Compound & Symmetry & Theory & Remark & Result \\
\hline
Hf$_2$ZrVN$_4$ & P4mm & DFT-PBEsol & not the ground state & ΔE$_f$ -1.65 eV per atom \\
A15 Mo$_3$Al & Pm-3n & DFT-HSE06 & - & density of states within about 0.2 eV of the Fermi energy 0.372 states/eV per atom \\